First-principles data

[DFT-HSE06] tetragonal AgAuCl₄ (silver tetrachloroaurate) (I4̄): theoretical least direct gap = 2.00 eV
[r2SCAN+rVV10] hexagonal KBaP (P6̄2m): theoretical band gap = 0.98 eV
[r2SCAN+rVV10] monoclinic CaBeC (P2₁/c): volume = 12.7 Å³ per atom
[r2SCAN+rVV10] tetragonal Bi₃O₄Cl (P4/mmm): density = 8.77 g/cm³, energy above competing phases = -10 meV/atom, cohesive energy = 3.96 eV/atom
[DFT-r2SCAN] tetragonal TaAu₄ (I4/m): volume = 17.3 Å³ per atom
[r2SCAN+D4] tetragonal Li₂CN₂ (lithium carbodiimide) (I4/mmm): lowest optical vibration = 290 cm⁻¹, highest vibration at Γ, with the longitudinal shift = 2223 cm⁻¹, total width of the hyperbolic ranges = 291 cm⁻¹, lowest polar vibration = 405 cm⁻¹
[r2SCAN+rVV10] hexagonal Ba₃CaOCl₆ (P6₃mc): formation energy = -3.00 eV per atom
[r2SCAN+rVV10, for the best-conducting or the mean polarisation] hexagonal BeTi₂N₃ (P6₃mc): photon energy at which transitions between bands give an ε2 of 1 for the best-conducting or the mean polarisation = 0.81 eV, energy of the lowest plasmon for the best-conducting or the mean polarisation = 11.79 eV
[DFT-r2SCAN] monoclinic KB₂F₇ (C2): density = 2.24 g/cm³, energy above competing phases = 17 meV/atom, cohesive energy = 5.07 eV/atom
[DFT-r2SCAN] Mg3InSb3 (P63mc): density = 4.50 g/cm³, cohesive energy = 2.51 eV/atom, states at Fermi level = 0.144 per eV per atom
[DFT-HSE06] cubic Cs₂KBiF₆ (Fm3̄m): theoretical band gap = 6.32 eV
[DFT-r2SCAN] trigonal Cs₂TeO₃ (cesium tellurite) (P321): volume = 26.6 Å³ per atom
[DFT-r2SCAN] rhombohedral ordered Rb₀.₇₅Na₀.₂₅F (R3̄m) (remark: without LO-TO splitting): highest zone-center phonon = 305 cm⁻¹
[DFT-r2SCAN] ZnO (Pm-3n): theoretical band gap = 1.38 eV; vs measured: ZnO (phase not stated): band gap = 3.2 eV (probably optical gap)
[r2SCAN+D4] orthorhombic BiSeBr (bismuth selenobromide) (Pnma): density = 6.71 g/cm³, energy above competing phases = -20 meV/atom; vs measured: density = 6.94 g/cm³ (298 K, X-ray)
[DFT-HSE06] hexagonal BaHgO₂ (P6̄m2): magnetic moment = 0.00 μB per atom
[an independent-particle absorption spectrum (r2SCAN, shifted to HSE06's gap)] CaZnF4 (I41/a): birefringence at 589 nm = 0.007, refractive index at 589 nm = 1.48, theoretical height of the onset of absorption above the band gap = 0.07 eV; vs measured: refractive index = 1.465 (at 589 nm, middle principal value)
[r2SCAN+rVV10, from the optical spectrum] tetragonal SrPt₂Al₂ (P4/nmm): plasma energy of the free electrons = 4.95 eV
[DFT-r2SCAN] ScI3Cl2 (C2/m): electronic permittivity = 5.18
[DFT-HSE06] rhombohedral CsBa₄Nb₃O₁₂ (R3̄m): theoretical band gap = 5.96 eV
[vdW-DF3-opt2] trigonal LiW₂N₄H₃ (P3m1): theoretical band gap = 1.01 eV
[a calculation of masses (PBEsol's bands fitted to HSE06's, with spin-orbit coupling)] hexagonal YAuO₂ (P6₃/mmc), carriers: electrons: least vertical distance from the electrons' band to the next, near its edge, in HSE06 = 0.36 eV
[DFT-r2SCAN] LiClO4 (Pnma): electronic permittivity = 2.31, lowest optical vibration = -103 cm⁻¹, highest vibration at Γ, with the longitudinal shift = 1221 cm⁻¹
[DFT-r2SCAN] trigonal Ba₃In₂MoO₉ (P3̄m1): formation energy = -2.53 eV per atom
[DFT-r2SCAN] orthorhombic NaScTi₂O₆ (Pmn2₁): electronic permittivity by r2SCAN = 5.76
[DFT-r2SCAN] rhombohedral CaTi₄CN₄ (R3̄m): formation energy = -1.64 eV per atom
[DFT-r2SCAN] trigonal SrLa₄Ti₄O₁₅ (P3c1): volume = 12.3 Å³ per atom
[vdW-DF-cx] Li(NH3)Cl (Cmc21): magnetic moment = 0.00 μB per atom
[r2SCAN+rVV10] orthorhombic LaPS (Pnma): magnetic moment = 0.00 μB per atom
[DFT-r2SCAN] lithium niobate-type magnesium metatitanate: electronic permittivity by r2SCAN = 4.69
[DFT-r2SCAN] orthorhombic SrZnH₄ (Cmc2₁): volume = 11.5 Å³ per atom
[DFT-r2SCAN] Li2Pd2Sn (R3m): magnetic moment = 0.00 μB per atom